Simulation summary

ferroelectric orthorhombic (Pca2_1) Hf0.5Zr0.5O2(111) sandwiched between short-circuited Ni(111) electrodes, 6 cation planes thick, ordered alloy, fcc Ni strained to fit the film, abrupt single-domain model, polarization counted from cubic fluorite, at the interface that the polarization points toward / r2SCAN+rVV10 (remark: not checked against measurements) / areal density of contacts from the film's O to the electrode's Ni: 11.0 per nm² / shortest length of contacts from the film's O to the electrode's Ni: 1.97 Å / mean length of contacts from the film's O to the electrode's Ni: 2.03 Å / areal density of contacts from the film's Hf to the electrode's Ni: 17.7 per nm² / shortest length of contacts from the film's Hf to the electrode's Ni: 2.76 Å / mean length of contacts from the film's Hf to the electrode's Ni: 3.15 Å